Compound & Case & Theory & Remark & ¹⁷O quadrupolar coupling constant C_Q [MHz] \\
\hline
amorphous InGaZnO4 of low density (5.53 g/cm³) & O atom (bonded to 2 In and 1 Ga; 2.72 Å from the defect) at an O vacancy holding two H (charge 0; as two H on metals; the missing O was bonded to 4 In; nearest metals In at 2.1 Å, In at 2.3 Å, In at 2.3 Å, In at 2.5 Å and Zn at 3.5 Å) & LAK on r2SCAN geometries & such values missed their lab check; a learned potential made the glass; the structure isn't a minimum in HSE06 & 4.93 \\